DFT results

Task: estimate the r²SCAN result for interstitial He in Pd3Ge (Pnma).
Answer: change of the cell's net moment with one He atom added 0.00 μB

Task: estimate the r²SCAN result for titanium monoarsenide(10-11) surface (P63/mmc).
Answer: surface energy 1.31 J/m²

Q: What does HSE give for ordered Sn0.5Ge0.5O2 (Pbcn)?
A: The computed band gap is 3.52 eV.

Q: What does derived from a search for surface states (r2SCAN) give for zinc-blende AlAs (F-43m)?
A: The share of the crystal's semilocal gap that the face keeps is 73 %.

Q: What does r2SCANh give for K3Mn2H2Cl5 (Immm)?
A: The net moment is 0.00 μB per atom.

Q: What does r²SCAN give for LiSb3O8 (P21/c)?
A: The energy of formation is -1.66 eV per atom.

Task: estimate the r2SCANh result for calcite-type aluminium orthoborate (R-3c).
Answer: net moment 0.00 μB per atom

Q: What does r²SCAN give for ZrVO (P4/nmm) (remark: the magnetic order is undecided)?
A: The net moment is 0.00 μB per atom.